Simulation summary

Task: estimate the RPBE ΔSCF on r²SCAN+rVV10 geometries result for a surface Co atom (bonded to 9 Co, and to N of the adsorbate; level with the adsorbate-free surface's top heavy atom; one of 2 alike) beside reacted NF3 (split into N (on Co) and 3 × F (on Co)) on bare Co(0001) (coverage 1.19 per nm²) (remark: its lab check passed, but had no case like this; other products may be lower; about the mean of a spin-split line).
Answer: E_B(Co 2p3/2) − E_B(substrate Co 2p3/2) 0.18 eV